In2Se4Yb in Cccm, no. 66 / HSE06 + spin-orbit coupling / undoped carriers of each sign (600 K): 2.5e+17 per cm³ / undoped carriers of each sign (900 K): 7.2e+18 per cm³
Sb4Se3S3 in Pmc21 / HSE06 + spin-orbit coupling / undoped carriers of each sign (900 K): 3.3e+16 per cm³
Ge5STe4 in Imm2, no. 44 / HSE06 + spin-orbit coupling / undoped carriers of each sign (300 K): 8.1e+14 per cm³ / undoped carriers of each sign (600 K): 3.2e+17 per cm³ / undoped carriers of each sign (900 K): 3.6e+18 per cm³
Hg5SeS4 in P3m1 / r²SCAN + spin-orbit coupling (remark: The undoped crystal's own electrons and holes change the coefficient by 10 μV/K or more up to 10¹⁹ per cm³ at 300 K, up to 10²⁰ at 600 K and up to 10²⁰ at 900 K, and the second set's often at heavier doping and lower temperature too. Those values, of which some even have their sign reversed, hang on the overlap, and on giving electrons and holes the same relaxation time. r2SCAN can close a real gap. HSE06 gives these bands a gap of 0.06 eV) / undoped carriers of each sign (300 K): 3.9e+18 per cm³ / undoped carriers of each sign (600 K): 1.1e+19 per cm³ / undoped carriers of each sign (900 K): 2.1e+19 per cm³